Computed values

Compound & Symmetry & Case & Theory & Remark & Formation enthalpy [eV] \\
\hline
tetragonal KNaLi₂S₂ & P4mm & neutral vacancy on the sulfur sublattice (site 2 of 2), 24-atom simulation cell, with respect to the elemental phases & AM05 & doubtful: it includes the strain energy of another functional's geometry & 4.68 \\
tetragonal Sr₂MgRhO₆ & I4/m & neutral vacancy on the oxygen sublattice (6-fold site), 30-atom simulation cell, with respect to the elemental phases & vdW-DF2 & not the ground state; doubtful: it includes the strain energy of another functional's geometry & 1.70 \\
Nb3Mo3CN5 & P3m1 & neutral N vacancy (site 5 of 5), 48-atom cell, from the pure elements & PET-MAD-S 1.6 (machine-learned potential) & - & 0.86 \\
orthorhombic Zr₂TiSiO₈ & Cmm2 & neutral vacancy on the zirconium sublattice (site 2 of 2), 48-atom simulation cell, with respect to the elemental phases & MACE-MPA-0+D3(BJ) (machine-learned potential) & - & 13.85 \\
trigonal Hf₃Mn₈Al & P3m1 & neutral antisite aluminum on the manganese sublattice (next to 6 Mn), 36-atom simulation cell, with respect to the elemental phases & PBEsol & - & 0.15 \\
Y6ScAlN8 & P2/m & neutral Sc-on-Y antisite (site 1 of 4), 32-atom cell, from the pure elements & PBEsol & - & -0.33 \\
tetragonal cadmium ferrite & I4₁/amd & neutral vacancy on the iron sublattice, 28-atom simulation cell, with respect to the elemental phases & MS1 & - & 4.23 \\
hexagonal Fr₃As & P6₃/mmc & neutral hydrogen at an interstitial site, 24-atom simulation cell, with respect to the elemental phases & optB86b-vdW & doubtful: it includes the strain energy of another functional's geometry & 0.10 \\
orthorhombic Au₄CuGa₂ & Pbam & neutral antisite gallium on the copper sublattice, 28-atom simulation cell, with respect to the elemental phases & HSE06 & doubtful: it includes the strain energy of another functional's geometry & -0.05 \\
hexagonal Nb₂NiAl₃ & P6₃/mmc & neutral antisite aluminum on the niobium sublattice, 36-atom simulation cell, with respect to the elemental phases & MACE-MPA-0 (machine-learned potential) & - & 1.21 \\
tetragonal Rb₂MoBr₅I & I4mm & neutral vacancy on the molybdenum sublattice, 36-atom simulation cell, with respect to the elemental phases & vdW-DF2 & doubtful: it includes the strain energy of another functional's geometry & 3.69 \\
hexagonal MgNi & P6₃/mmc & neutral vacancy on the nickel sublattice, 36-atom host supercell, Ni-rich regime & r²SCAN+rVV10 & - & 1.12 \\
InGa6P2As5 & Cm & neutral Ga vacancy (site 1 of 6), 28-atom cell, from the pure elements & PET-OMAD-S (machine-learned potential) & - & 3.32 \\
monoclinic Ca₂Ir₂Al₃ & C2/m & neutral antisite calcium on the aluminum sublattice (next to 2 Al and 4 Ir), 28-atom simulation cell, with respect to the elemental phases & SevenNet-0 (machine-learned potential) & - & 2.18 \\
NiAu4Cu3Sn4 & Pmmm & neutral Sn-on-Cu antisite (site 3 of 3), 24-atom cell, from the pure elements & r²SCAN+SOC & doubtful: it includes the strain energy of another functional's geometry & 1.27 \\
monoclinic InGa₃As₃Sb & Pm & neutral vacancy on the arsenic sublattice (next to 3 Ga and 1 In), 32-atom simulation cell, with respect to the elemental phases & rev-vdW-DF2 & doubtful: it includes the strain energy of another functional's geometry & 2.10 \\
orthorhombic LaSc₂BiO₆ & Pmm2 & neutral vacancy on the oxygen sublattice (next to 2 Bi and 2 Sc), 30-atom simulation cell, with respect to the elemental phases & SevenNet-l3i5 (machine-learned potential) & - & 4.30 \\
Cs2GeAs2 & Ibam & neutral Ge-on-As antisite, 30-atom cell, from the pure elements & r2SCAN & - & 1.31 \\
Mg2Cd3Se2Te3 & Imm2 & neutral Te vacancy (next to 2 Cd and 2 Mg), 30-atom cell, from the pure elements & MACE-MPA-0 (machine-learned potential) & - & 2.77 \\
monoclinic Sr₂Ag₂ZrS₅ & C2/m & neutral antisite zirconium on the strontium sublattice, 30-atom simulation cell, with respect to the elemental phases & LDA & doubtful: it includes the strain energy of another functional's geometry & 2.54 \\
Ge4STe3 & Cm & neutral S vacancy (site 1 of 2), 32-atom cell, from the pure elements & r2SCAN & - & 1.74 \\
hexagonal Ba₃ZrRu₂O₉ & P6₃/mmc & neutral vacancy on the barium sublattice (site 2 of 2), 30-atom simulation cell, with respect to the elemental phases & PBEsol & - & 6.40 \\
monoclinic Y₂RhSi₂ & C2/m & neutral vacancy on the rhodium sublattice, 30-atom simulation cell, with respect to the elemental phases & PBEsol & - & 2.98 \\
rhombohedral Na₂LiIrCl₆ & R3 & neutral vacancy on the lithium sublattice, 40-atom simulation cell, with respect to the elemental phases & HSE06 & doubtful: it includes the strain energy of another functional's geometry & 4.26 \\
tetragonal Ba₂LaTi₂O₇ & I4/mmm & neutral vacancy on the oxygen sublattice (site 3 of 3), 24-atom simulation cell, with respect to the elemental phases & WC & doubtful: it includes the strain energy of another functional's geometry & 6.13 \\
triclinic Ge₃PO₄F₃ & P1 & neutral vacancy on the oxygen sublattice (site 2 of 4), 33-atom simulation cell, with respect to the elemental phases & HSE06 & - & 4.12 \\
triclinic Pb₂Sn₂S₃Te & P-1 & neutral vacancy on the tin sublattice, 32-atom simulation cell, with respect to the elemental phases & BEEF-vdW & doubtful: it includes the strain energy of another functional's geometry & 1.18 \\
cristobalite-type PNO & I2₁2₁2₁ & neutral vacancy on the phosphorus sublattice, 48-atom simulation cell, with respect to the elemental phases & MACE-MPA-0 (machine-learned potential) & - & 7.66 \\
monoclinic InAl₇P₃As₅ & Cm & neutral vacancy on the phosphorus sublattice (next to 2 Al and 2 In), 48-atom simulation cell, with respect to the elemental phases & PBEsol & - & 2.99 \\
tetragonal Ir₈Co & I4/mmm & neutral antisite cobalt on the iridium sublattice (next to 2 Co and 10 Ir), 27-atom host supercell, Ir-rich regime & PBEsol & - & 0.07 \\
Sc4RuCu2Zn & R-3m & neutral Sc vacancy (next to 4 Cu, 3 Ru, 6 Sc and 1 Zn), 32-atom cell, from the pure elements & HSE06 & doubtful: it includes the strain energy of another functional's geometry & 3.11 \\
rhombohedral HfAs & R3m & neutral hafnium interstitial, 28-atom host supercell, Hf-rich regime & optB88-vdW & doubtful: it includes the strain energy of another functional's geometry & 4.29 \\